Simulation summary

crystal	case	method	remark	substitutional energy [eV]
beta-selenium dioxide	Ag_Se (site 2 of 2), 1-in-8 replacement	HSE	doubtful: it includes the strain energy of another functional's geometry	2.3